According to r²SCAN, TaNbSi2C4 (P3m1) (P3m1 order with 30% unlike pairs) (remark: doubtful: it includes the strain energy of another functional's geometry) has a relative energy taking the P3m1 atomic ordering with 40% unlike-species pairs as zero of -47.91 meV atom⁻¹.
According to LDA, SSeSn (#156) (20% unlike-species pairs, P3m1 ordering) (remark: doubtful: it includes the strain energy of another functional's geometry) has a relative energy taking the P3m1 atomic ordering with 40% unlike-species pairs as zero of 0.077 meV atom⁻¹.
According to GGA-PBE, InGaAl2P4 (P3m1) (P3m1 order with 30% unlike pairs) (remark: doubtful: it includes the strain energy of another functional's geometry) has a relative energy taking the P3m1 atomic ordering with 40% unlike-species pairs as zero of 0.201 meV atom⁻¹.
At the GGA-PBEsol level, Cd2HgS4Zn (#156) (10% unlike-species pairs, P3m1 ordering) shows a relative energy taking the P3m1 atomic ordering with 40% unlike-species pairs as zero of -1.015 meV atom⁻¹.
According to Stillinger-Weber (force field), Hg4S2SeTe (P3m1) (P3m1 order with 10% unlike pairs) has a relative energy taking the P3m1 atomic ordering with 40% unlike-species pairs as zero of 0.039 meV atom⁻¹.
According to GGA-PBE, CdMg2O4Zn (#156) (30% unlike-species pairs, P3m1 ordering) has a relative energy taking the P3m1 atomic ordering with 40% unlike-species pairs as zero of 0.270 meV atom⁻¹.
At the r²SCAN level, CNbTa (#156) (10% unlike-species pairs, P3m1 ordering) (remark: doubtful: it includes the strain energy of another functional's geometry) shows a relative energy taking the P3m1 atomic ordering with 40% unlike-species pairs as zero of 2.023 meV atom⁻¹.
At the HSEsol level, AlInN4Y2 (#156) (10% unlike-species pairs, P3m1 ordering) (remark: doubtful: it includes the strain energy of another functional's geometry) shows a relative energy taking the P3m1 atomic ordering with 40% unlike-species pairs as zero of -10.45 meV atom⁻¹.
At the GGA-PBEsol level, AlGa2InP4 (#156) (30% unlike-species pairs, P3m1 ordering) shows a relative energy taking the P3m1 atomic ordering with 40% unlike-species pairs as zero of -1.386 meV atom⁻¹.
According to PET-OMAD-S (machine-learned potential), C2Nb2TaW (#156) (20% unlike-species pairs, P3m1 ordering) has a relative energy taking the P3m1 atomic ordering with 40% unlike-species pairs as zero of 1.119 meV atom⁻¹.
At the PBEsol+D3 level, ordered GaTe0.5Se0.5 (#187) (30% unlike-species pairs, P-6m2 ordering) (remark: doubtful: it includes the strain energy of another functional's geometry) shows a relative energy taking the P3m1 atomic ordering with 40% unlike-species pairs as zero of 0.072 meV atom⁻¹.
According to PET-OMat-S (machine-learned potential), GaInN4Sc2 (#156) (10% unlike-species pairs, P3m1 ordering) has a relative energy taking the P3m1 atomic ordering with 40% unlike-species pairs as zero of -6.768 meV atom⁻¹.
At the SevenNet-0 (machine-learned potential) level, CdMgO4Zn2 (#156) (20% unlike-species pairs, P3m1 ordering) shows a relative energy taking the P3m1 atomic ordering with 40% unlike-species pairs as zero of 2.131 meV atom⁻¹.
According to PET-OMAD-S (machine-learned potential), MoNbS2Se2 (#156) (20% unlike-species pairs, P3m1 ordering) (remark: doubtful: it includes the strain energy of another functional's geometry) has a relative energy taking the P3m1 atomic ordering with 40% unlike-species pairs as zero of -7.381 meV atom⁻¹.
At the PET-MAD-S 1.6 (machine-learned potential) level, Cd4SSe2Te (#156) (20% unlike-species pairs, P3m1 ordering) shows a relative energy taking the P3m1 atomic ordering with 40% unlike-species pairs as zero of 0.672 meV atom⁻¹.